Relaxed structures from a DFT study of an O vacancy near the interface of SiO2 on the polar faces of 4H-SiC (model 3)

They can include metastable forms and reference structures, such as a clean host or a free molecule. Learned potentials proposed many of the starting structures, and made any amorphous part.

A periodic cell (C182H16O123Si238), relaxed in HSE06:
559
Lattice="10.6704 11.089 0 -11.524 11.089 0 -0.2774 0.1456 26.3739" pbc="T T T"
C 4.122 4.508 0.614
C 3.268 7.5 0.6
C 3.677 15.579 0.624
C 2.845 18.564 0.584
C 0.034 0.057 0.75
C 1.953 2.187 0.75
C -0.971 3.019 0.736
C -5.594 9.639 0.685
C 5.502 9.661 0.687
C -3.499 11.876 0.684
C 7.604 11.888 0.669
C -6.499 12.617 0.705
C 4.593 12.619 0.72
C -1.4 14.102 0.744
C -4.39 14.858 0.68
C 6.693 14.856 0.689
C 1.152 5.226 0.754
C -1.806 5.971 0.792
C -4.793 6.707 0.776
C 6.309 6.72 0.767
C 0.329 8.177 0.804
C -2.588 8.98 0.819
C 8.508 8.98 0.826
C -8.689 10.412 0.83
C 2.404 10.418 0.847
C -0.395 11.146 0.764
C 1.523 13.274 0.768
C 0.719 16.31 0.759
C -2.233 17.058 0.805
C -0.098 19.262 0.798
Si -7.813 13.847 1.238
Si 0.724 3.503 1.344
Si -2.258 4.246 1.324
Si 2.862 5.751 1.273
Si -6.093 7.936 1.31
Si 5.008 7.953 1.305
Si -6.914 10.885 1.283
Si 4.179 10.891 1.299
Si -1.759 12.354 1.288
Si 9.342 12.359 1.28
Si -4.791 13.119 1.315
Si 6.303 13.119 1.32
Si 3.278 13.84 1.26
Si -2.679 15.334 1.332
Si -5.676 16.078 1.309
Si 5.407 16.071 1.317
Si 2.43 16.827 1.277
Si -0.11 6.459 1.375
Si -3.075 7.205 1.353
Si 2.022 8.666 1.389
Si -0.873 9.448 1.419
Si -3.927 10.18 1.374
Si 7.173 10.191 1.367
Si 0.293 14.588 1.354
Si -0.538 17.547 1.379
Si -3.499 18.297 1.361
Si 1.601 19.746 1.369
Si -1.298 20.538 1.413
Si -9.901 11.636 1.622
Si 1.191 11.637 1.638
C 0.744 3.501 3.234
C -2.248 4.239 3.218
C 2.882 5.735 3.182
C -3.084 7.216 3.237
C -6.093 7.94 3.204
C 5.006 7.947 3.201
C -3.935 10.161 3.244
C 7.164 10.166 3.24
C -6.932 10.888 3.197
C 4.163 10.89 3.21
C -1.799 12.365 3.209
C 9.3 12.367 3.202
C -4.8 13.113 3.202
C 6.297 13.112 3.207
C -7.804 13.854 3.165
C 3.29 13.85 3.181
C 0.316 14.588 3.242
C -2.673 15.327 3.224
C -5.666 16.073 3.197
C 5.425 16.069 3.204
C 2.453 16.82 3.186
C -3.511 18.307 3.241
C -0.102 6.461 3.257
C 2.035 8.669 3.272
C -0.924 9.427 3.293
C -0.528 17.55 3.259
C 1.612 19.755 3.258
C -1.348 20.518 3.288
C -9.912 11.634 3.412
C 1.183 11.633 3.426
Si 2.456 4.005 3.829
Si -3.526 5.476 3.841
Si 4.582 6.22 3.832
Si -5.226 11.387 3.847
Si -3.088 13.599 3.841
Si 8.01 13.6 3.839
Si -6.09 14.348 3.819
Si 5.005 14.345 3.828
Si 2.027 15.092 3.838
Si -3.951 16.566 3.842
Si 4.151 17.305 3.839
Si 0.309 1.795 3.906
Si -0.536 4.738 3.862
Si 1.606 6.946 3.876
Si -1.375 7.697 3.885
Si -4.379 8.431 3.852
Si 6.72 8.436 3.851
Si -7.358 9.17 3.862
Si 3.739 9.171 3.868
Si -2.222 10.652 3.878
Si 8.877 10.655 3.874
Si 5.871 11.388 3.852
Si -8.181 12.139 3.883
Si 2.913 12.138 3.897
Si -0.121 12.883 3.915
Si -0.963 15.827 3.867
Si 1.181 18.035 3.874
Si -1.801 18.788 3.883
Si 0.34 20.976 3.944
Si 0.763 9.887 3.955
C 2.462 4.002 5.731
C -3.522 5.475 5.736
C 4.586 6.218 5.728
C -4.378 8.427 5.744
C 6.72 8.43 5.742
C -5.224 11.383 5.739
C 5.873 11.384 5.743
C -3.088 13.601 5.737
C 8.009 13.602 5.736
C -6.082 14.346 5.717
C 5.014 14.345 5.724
C 2.034 15.091 5.739
C -3.947 16.565 5.735
C 4.158 17.306 5.733
C 0.32 1.789 5.785
C -0.527 4.74 5.755
C 1.609 6.951 5.766
C -1.379 7.695 5.774
C -7.359 9.174 5.755
C 3.737 9.174 5.761
C 0.759 9.901 5.826
C -2.23 10.647 5.768
C 8.868 10.649 5.764
C -8.194 12.135 5.768
C 2.901 12.134 5.78
C -0.108 12.877 5.792
C -0.953 15.83 5.758
C 1.184 18.041 5.765
C -1.805 18.786 5.771
C 0.335 20.99 5.816
Si -4.801 13.111 6.347
Si -5.659 16.073 6.347
Si 0.758 3.515 6.383
Si -2.234 4.243 6.357
Si 2.887 5.721 6.374
Si -0.097 6.464 6.391
Si -3.091 7.199 6.37
Si -6.085 7.936 6.372
Si 5.013 7.936 6.372
Si 2.04 8.668 6.414
Si -0.955 9.414 6.417
Si -3.942 10.147 6.37
Si 7.156 10.149 6.37
Si -6.926 10.894 6.38
Si 4.171 10.894 6.387
Si -9.912 11.642 6.401
Si 1.183 11.642 6.41
Si -1.812 12.373 6.386
Si 9.286 12.374 6.382
Si 6.296 13.112 6.351
Si -7.782 13.863 6.365
Si 3.314 13.863 6.373
Si 0.33 14.604 6.389
Si -2.661 15.332 6.357
Si 5.438 16.072 6.352
Si 2.46 16.811 6.378
Si -0.522 17.555 6.389
Si -3.517 18.29 6.366
Si 1.614 19.759 6.41
Si -1.38 20.505 6.41
C -2.224 4.248 8.237
C -4.801 13.106 8.227
C 6.295 13.108 8.232
C -7.788 13.861 8.244
C -2.65 15.336 8.236
C -5.66 16.073 8.231
C 5.437 16.073 8.237
C -3.508 18.292 8.247
C 0.763 3.514 8.27
C 2.884 5.724 8.263
C -0.089 6.474 8.28
C -3.082 7.201 8.252
C -6.087 7.932 8.259
C 5.01 7.932 8.258
C 2.036 8.672 8.302
C -0.951 9.417 8.306
C -3.939 10.138 8.256
C 7.158 10.139 8.255
C -6.932 10.89 8.26
C 4.163 10.89 8.266
C -9.916 11.642 8.292
C 1.179 11.642 8.302
C -1.806 12.367 8.259
C 9.291 12.369 8.255
C 3.307 13.861 8.253
C 0.337 14.602 8.275
C 2.457 16.813 8.267
C -0.515 17.565 8.277
C 1.61 19.764 8.297
C -1.377 20.509 8.299
Si -3.938 3.753 8.836
Si -4.365 14.84 8.828
Si 2.044 2.282 8.911
Si -0.949 3.003 8.871
Si 4.155 4.488 8.882
Si 1.183 5.238 8.912
Si -1.796 5.977 8.882
Si -4.788 6.711 8.867
Si 6.31 6.711 8.862
Si 3.308 7.436 8.923
Si -2.652 8.913 8.921
Si -5.651 9.655 8.882
Si 5.446 9.656 8.882
Si -8.637 10.401 8.913
Si 2.458 10.399 8.92
Si -0.533 11.144 8.932
Si 10.565 11.147 8.925
Si -3.513 11.868 8.858
Si 7.583 11.87 8.857
Si -6.518 12.623 8.864
Si 4.578 12.624 8.871
Si 1.615 13.371 8.921
Si -1.375 14.09 8.873
Si 3.727 15.577 8.889
Si 0.755 16.328 8.912
Si -2.222 17.068 8.876
Si 2.881 18.527 8.923
Si -0.095 19.286 8.944
Si -3.079 20.004 8.916
Si 0.331 8.192 8.95
C -0.945 2.992 10.748
C -3.931 3.755 10.699
C -4.779 6.714 10.743
C -3.517 11.855 10.727
C 7.577 11.857 10.725
C -6.525 12.62 10.744
C -1.372 14.079 10.749
C -4.358 14.842 10.689
C -5.203 17.804 10.736
C -0.112 0.066 10.832
C 4.148 4.488 10.771
C 1.18 5.241 10.81
C -1.776 5.981 10.766
C 3.301 7.43 10.831
C -2.639 8.901 10.832
C -5.652 9.648 10.765
C 5.444 9.648 10.764
C -8.638 10.407 10.806
C 2.455 10.402 10.813
C -0.539 11.151 10.841
C 4.567 12.622 10.753
C -9.473 13.378 10.814
C 1.62 13.377 10.826
C 3.719 15.578 10.78
C 0.751 16.332 10.809
C -2.203 17.072 10.758
C 2.872 18.523 10.832
C -3.067 19.993 10.826
C 0.338 8.204 10.872
C -0.088 19.301 10.862
Si -2.21 4.246 11.313
Si -5.222 4.985 11.302
Si -4.798 13.108 11.269
Si 6.296 13.109 11.274
Si -2.64 15.335 11.3
Si -5.647 16.073 11.291
Si 0.745 3.514 11.402
Si -3.072 7.156 11.432
Si -6.073 7.918 11.388
Si 5.026 7.917 11.383
Si -3.94 10.136 11.38
Si 7.156 10.138 11.376
Si -6.922 10.89 11.385
Si 4.172 10.889 11.387
Si 1.18 11.647 11.437
Si -9.914 11.652 11.426
Si -1.855 12.38 11.422
Si 9.24 12.382 11.415
Si 0.314 14.606 11.406
Si -3.498 18.247 11.426
Si 2.876 5.699 11.473
Si -0.085 6.471 11.47
Si -9.046 8.702 11.492
Si 2.052 8.692 11.497
Si -0.946 9.434 11.515
Si -7.756 13.865 11.453
Si 3.335 13.868 11.467
Si 2.445 16.793 11.473
Si -0.511 17.57 11.456
Si -1.374 20.53 11.506
C -2.176 4.257 13.139
C -5.239 4.991 13.116
C -4.8 13.086 13.076
C 6.29 13.088 13.081
C -2.61 15.348 13.12
C -5.662 16.079 13.102
C 7.141 10.114 13.248
C 0.722 3.516 13.277
C -6.068 7.885 13.261
C 5.033 7.883 13.254
C -3.952 10.111 13.253
C -6.899 10.885 13.27
C 4.19 10.883 13.27
C -9.912 11.689 13.304
C 1.18 11.681 13.318
C -1.91 12.393 13.346
C 9.18 12.394 13.333
C 0.285 14.614 13.285
C -3.493 18.198 13.348
C 2.871 5.674 13.435
C -0.061 6.477 13.394
C -3.067 7.106 13.354
C -9.015 8.736 13.43
C 2.084 8.718 13.437
C -7.712 13.869 13.417
C 3.37 13.875 13.445
C 2.437 16.773 13.431
C -0.487 17.586 13.372
C -0.94 9.458 13.474
C -1.371 20.558 13.463
Si 0.235 1.799 13.819
Si -2.814 2.657 13.846
Si 4.641 6.14 13.849
Si -4.352 8.353 13.83
Si 6.746 8.356 13.825
Si -5.192 11.426 13.763
Si 5.897 11.424 13.758
Si -0.186 12.892 13.834
Si -3.237 13.748 13.842
Si -0.562 4.741 13.909
Si -3.557 5.265 13.87
Si -8.153 12.119 13.901
Si 2.934 12.116 13.912
Si -5.867 14.392 13.863
Si 5.224 14.393 13.877
Si -1.006 15.859 13.878
Si -3.984 16.357 13.86
Si 4.206 17.232 13.858
Si 2.409 3.898 14.02
Si 1.65 6.989 14.043
Si -1.382 7.679 14.012
Si -7.238 9.168 13.965
Si 3.862 9.16 13.96
Si -2.315 10.663 13.989
Si 8.777 10.67 13.983
Si 1.964 15.01 14.032
Si 1.221 18.098 14.028
Si -1.808 18.781 13.999
Si -10.297 10.014 14.057
Si 0.808 9.996 14.064
C -3.934 3.73 15.091
C -4.358 14.822 15.081
O 0.059 1.869 15.428
O 6.728 8.264 15.449
O 6.015 11.645 15.372
O -5.059 11.653 15.377
O -0.338 12.974 15.444
O 4.885 5.944 15.457
H -1.409 7.644 15.494
O -4.376 8.251 15.454
O -8.092 11.945 15.528
O 2.992 11.932 15.535
O -1.306 15.941 15.509
O 4.412 17.025 15.47
H -1.827 18.753 15.481
O 2.11 3.562 15.639
O -0.795 4.737 15.555
O -6.856 9.14 15.595
O 4.245 9.131 15.589
O -2.631 10.679 15.622
O 8.456 10.701 15.617
O 1.742 7.17 15.684
O -10.13 10.314 15.695
O 1.005 10.256 15.708
O 1.624 14.737 15.664
O 1.326 18.306 15.665
H -3.928 3.723 16.175
H -4.358 14.816 16.165
Si -3.976 11.104 16.44
Si 7.106 11.113 16.434
Si 1.148 2.468 16.476
Si -5.527 8.74 16.477
Si 5.575 8.742 16.476
Si -9.275 11.463 16.538
Si 0.585 13.755 16.508
Si 1.961 11.268 16.587
Si -0.454 4.722 17.138
Si 4.751 6.047 17.051
Si -1.007 15.996 17.095
Si 4.274 17.141 17.065
Si 1.879 6.724 17.234
Si 1.419 17.89 17.224
O -4.784 9.949 17.261
O 6.314 9.953 17.261
O 1.273 12.553 17.323
O 7.454 12.306 17.447
O 0.193 3.275 17.534
O 0.678 5.756 17.545
O 3.223 5.893 17.477
O -5.855 7.526 17.49
O 5.268 7.524 17.49
O -3.598 12.283 17.459
O -0.419 14.543 17.5
O 0.16 16.987 17.508
O 2.741 17.026 17.499
O 2.702 10.54 17.808
O -5.999 15.931 17.773
O 5.042 15.933 17.79
O -8.623 10.832 17.864
O -2.204 16.601 18.01
O -1.659 5.305 18.067
O 1.818 7.825 18.415
O 1.361 19.007 18.396
Si -3.909 12.755 18.948
Si 7.15 12.75 18.947
O -4.49 14.258 18.996
O 6.588 14.262 19.019
Si -5.804 15.177 19.185
Si 5.274 15.188 19.203
Si -1.463 6.202 19.432
O -0.583 7.583 19.4
Si 2.56 10.521 19.419
Si -1.919 17.372 19.435
O -1.039 18.752 19.429
Si -8.602 10.609 19.461
O -7.067 14.252 19.612
O 4.021 14.261 19.638
Si 0.898 8.195 19.708
O -4.984 11.773 19.669
O 6.075 11.766 19.668
Si 0.459 19.321 19.722
O -7.306 9.687 19.845
O 1.136 9.81 19.811
O 8.55 12.648 19.755
O -2.522 12.705 19.782
O -2.951 6.656 19.86
O 3.812 9.605 19.911
O -9.979 9.84 19.893
O -3.372 17.771 19.998
O 2.62 12.013 20.068
O -8.536 12.075 20.161
O -5.136 5.237 20.32
O -5.557 16.294 20.319
O -1.129 16.275 20.343
O -5.236 7.897 20.429
O -0.73 5.195 20.476
O 5.851 7.848 20.533
Si -4.326 6.584 20.701
Si -7.68 13.305 20.788
Si 3.401 13.259 20.762
Si -4.769 17.623 20.784
Si 4.756 8.93 21.036
Si -6.35 8.962 20.95
O 0.921 18.685 21.149
O 1.338 7.64 21.178
Si -5.244 11.698 21.276
Si 5.835 11.683 21.279
Si 8.63 12.697 21.362
Si -2.476 12.8 21.388
O -5.546 10.166 21.694
O 5.571 10.155 21.73
O 4.588 12.625 21.665
O -6.484 12.652 21.659
O -1.599 3.071 21.81
O 2.48 14.125 21.762
O -8.565 14.199 21.786
O -2.132 14.304 21.82
Si -1.18 15.604 21.808
Si -0.756 4.429 21.89
O -7.304 8.143 21.955
O 9.665 11.624 21.969
O -1.398 11.792 22.028
O -3.922 12.322 21.968
O 7.166 12.305 21.956
O 2.767 5.735 22.127
O 3.786 8.158 22.058
O 2.378 16.777 22.078
O -3.925 6.455 22.267
Si 2.442 7.31 22.316
Si 2.05 18.355 22.264
O 0.258 15.243 22.413
O -4.428 17.415 22.357
O 0.702 4.142 22.492
Si 1.857 15.341 22.616
Si 2.298 4.286 22.661
O -1.872 16.688 22.767
O -1.54 5.356 22.928
O -2.366 9.691 23.281
O -2.706 20.624 23.285
Si -2.897 6.019 23.424
Si 9.506 10.993 23.439
Si -3.285 17.037 23.423
Si -1.605 11.108 23.469
O 1.634 18.665 23.836
O 2.003 7.639 23.878
O -11.224 11.054 24.115
O -0.138 11.061 24.137
O 2.718 4.214 24.236
O -2.368 7.308 24.223
O 2.235 15.282 24.205
Si -3.008 8.747 24.425
O 8.561 11.828 24.435
O -3.697 15.882 24.447
O -2.975 18.299 24.359
Si -3.471 19.803 24.447
O -3.59 5.097 24.526
O 6.446 8.717 24.516
O -2.507 11.975 24.484
O -4.607 8.577 24.562
O -6.226 15.303 24.614
O -7.097 9.057 24.681
O 3.95 9.148 24.704
O -5.106 11.048 24.671
O 5.893 11.198 24.702
O -4.507 13.471 24.694
O 6.869 13.601 24.666
O 4.769 15.049 24.663
O 4.062 6.443 24.774
O 3.669 17.437 24.768
Si -7.901 7.687 25.043
Si 3.923 4.862 25.127
Si 3.158 7.768 25.065
Si 3.458 15.859 25.124
Si -5.687 9.632 25.209
Si 5.365 9.737 25.204
Si -3.951 12.07 25.209
Si 7.164 12.114 25.187
Si -4.77 14.953 25.198
Si 6.285 14.978 25.214
Si -10.704 11.491 25.57
Si 0.391 11.493 25.588
O 1.361 1.972 25.725
O 0.938 13.06 25.742
O -2.53 9.412 25.811
O 8.567 9.379 25.816
O -9.356 10.56 25.797
O 1.735 10.557 25.814
H -1.214 3.187 26.012
H 0.821 5.365 26.03
H 6.053 6.871 26.046
H -6.766 12.746 25.981
H 4.315 12.749 25.997
H -1.641 14.272 26.021
H 0.388 16.445 26.035
H -2.051 6.14 26.076
H -5.048 6.845 26.056
H 0.054 8.336 26.082
H -2.482 17.222 26.09
H -0.381 19.417 26.076
